TiN(111) covered by a complete O layer continuing the N sublattice, with H on one third of the O atoms, (1-ethyl-1,4-cyclohexadiene)(ethylbenzene)ruthenium adsorbed, surface cell area 0.93 nm², p = 10 Pa by transition-state theory on rev-vdW-DF2//r2SCAN+rVV10 (remark: not checked against measurements; crowded by its periodic images) => log10(equilibrium coverage) of the molecularly adsorbed species at 250 °C, as a fraction of sites and with reactions neglected -3.8